First-principles data

SiC in No. 186, WZ, [2-1-10] tension, other σ_ij = 0 by r2SCAN => transverse strain ε_⊥ orthogonal to [0001] and the load under an applied tensile strain of 1% -0.2 %, transverse strain ε_⊥ orthogonal to [0001] and the load under an applied tensile strain of 2.5% -0.5 %, transverse strain ε_⊥ orthogonal to [0001] and the load under an applied tensile strain of 5% -1.0 %, transverse strain ε_⊥ orthogonal to [0001] and the load under an applied tensile strain of 7.5% -1.5 %, transverse strain ε_⊥ orthogonal to [0001] and the load under an applied tensile strain of 10% -2.0 %, transverse strain ε_⊥ orthogonal to [0001] and the load under an applied tensile strain of 12.5% -2.5 %
Ge in No. 227, ordered Si-for-Ge substitution (1 per 32 Ge sites), I-43m Ge31Si cell, zero net charge, [111] tensile loading, transverse and shear stresses relaxed by r2SCAN => transverse strain ε_[1-10] under an applied tensile strain of 15% -1.2 %, transverse strain ε_[1-10] under an applied tensile strain of 17.5% -1.3 %, transverse strain ε_[1-10] under an applied tensile strain of 20% -1.3 %
TaC in No. 225, under [111] uniaxial tensile stress by r2SCAN (remark: past the first instability in r2SCAN) => transverse strain ε_⊥ orthogonal to [1-10] and the load under an applied tensile strain of 12.5% -2.7 %, transverse strain ε_⊥ orthogonal to [1-10] and the load under an applied tensile strain of 15% -3.0 %, transverse strain ε_⊥ orthogonal to [1-10] and the load under an applied tensile strain of 17.5% -3.4 %, transverse strain ε_⊥ orthogonal to [1-10] and the load under an applied tensile strain of 20% -3.8 %, transverse strain ε_⊥ orthogonal to [1-10] and the load under an applied tensile strain of 22.5% -4.2 %, transverse strain ε_⊥ orthogonal to [1-10] and the load under an applied tensile strain of 25% -4.5 %